| Formula | System | Functional | Remark | Macroscopic migration barrier, highest saddle on the easiest long-range path minus deepest-site energy, q = +1 [eV] |
|---|---|---|---|---|
| H interstitial in low-density amorphous InGaZnO<sub>4</sub> (5.24 g/cm³) | structure 8, 168 atoms per cell | DD-PBE0 | a learned potential made the glass; the activation energy is too high, to judge by measurements | 1.71 |